First-principles data

## bare TiN(100), (cyclopentadienyl)tris(dimethylamido)zirconium adsorbed, 1.16 nm² cell
optB88-vdW//r2SCAN+rVV10 results
remark: not checked against measurements; crowded by its periodic images
molecular adsorption energy (negative if bound): -2.25 eV

## a-HfO$_2$ slab with 6.7 surface OH per nm², reaction [C7H7N]H* + Hf(NMe2)4 → [C7H7N]Hf(NMe2)3* + HNMe2 (Hf(NMe2)4 = tetrakis(dimethylamido)hafnium) at a full inhibitor layer of p-toluidine (bound by toluidine + OH* → C7H8N* + H2O; 4.2 per nm²), less one molecule per cell,, 1.19 nm² supercell, gas pressure 10 Pa
transition-state theory on optB88-vdW//r2SCAN+rVV10 results
remark: not checked against measurements; an unconfirmed saddle; one patch of a glass that a learned potential made; other bonds change too; with estimated vibrations
log10 of the site-normalized net reaction rate in s⁻¹ at 150 °C, with competing channels neglected: -17.0
log10 of the site-normalized net reaction rate in s⁻¹ at 250 °C, with competing channels neglected: -14.9
log10 of the site-normalized net reaction rate in s⁻¹ at 350 °C, with competing channels neglected: -13.5